DFT results

SnNiCu$_{2}$O$_{4}$ [P2/m]; PBEsol; largest local magnetic moment (spin contribution): 1.524 Bohr magnetons
RuNiLaBaO$_{6}$ [I$\bar{4}$]; BEEF-vdW; largest local magnetic moment (spin contribution): 1.965 Bohr magnetons